Simulation summary

monoclinic HfO2(-111) hydroxylated to 2.3 bridged and 2.3 terminal OH groups/nm², surface Hf atom (bonded to 7 O; 2.2 Å below the surface's top heavy atom; one of 3 alike) by r²SCAN ΔSCF on r²SCAN+rVV10 geometries (remark: its lab check passed, but had no case like this; less sure for a transition metal in a compound) → XPS chemical shift of Hf 4f7/2 from the substrate component 0.27 eV, initial-state term of ΔEB(Hf 4f7/2) relative to the substrate line 0.16 eV, core-hole screening contribution to the Hf 4f7/2 BE shift relative to the substrate signal 0.11 eV
InGaZnO4 with an amorphous structure, Zn atom (bonded to 4 O; 3.18 Å from the defect) at interstitial H (charge -1; as H on metal; nearest metals Zn at 1.7 Å, In at 1.8 Å, Zn at 2.8 Å, In at 2.8 Å and Ga at 2.9 Å) by r2SCAN (remark: such values missed their lab check; a learned potential made the glass; usually not the lowest form at this charge) → ⁶⁷Zn quadrupole coupling C_Q (eQV_zz/h) 12.5 MHz, η (EFG) 0.38
a-InGaZnO (In:Ga:Zn = 2:1:3), In atom (with a share of the trapped electrons; neighbours O at 2.09, 2.14, 2.26 and 2.62 Å; nearest metal Ga at 2.63 Å; 2.09 Å from the defect) at an O vacancy holding one H (charge -1; as H on metal; the missing O was bonded to 2 In, 1 Ga and 1 Zn; nearest metals In at 2.1 Å, Zn at 2.1 Å, Ga at 2.1 Å, In at 2.2 Å and Zn at 3.3 Å) by r2SCAN (remark: not checked against measurements; a learned potential made the glass; metals trap two of the electrons, and in HSE06 such forms are almost never as stable as charge +1; includes a lasting rearrangement of the glass; without the cell's charged background, about 0.2 eV higher per unit of positive charge; with the core hole its sign may differ) → initial-state contribution to the In 1s binding energy shift from the average over In atoms in the defect-free film 0.48 eV, initial-state contribution to the In 1s binding energy shift, referenced to the same atom with no defect present 0.28 eV
orthorhombic HfIrGe (Pnma), r²SCAN geometry, b < a < c setting by HSE06 → a-axis ρ₀λ figure of merit in the constant-mean-free-path approximation 24.3 ×10⁻¹⁶ Ω m², resistivity–mean free path product for transport along b, constant-λ approximation 20.3 ×10⁻¹⁶ Ω m², ρ₀λ product along c (constant mean free path approximation) 15.5 ×10⁻¹⁶ Ω m², product of bulk resistivity and electron mean free path ρ0λ (constant λ, conductivity averaged over directions) 19.4 ×10⁻¹⁶ Ω m²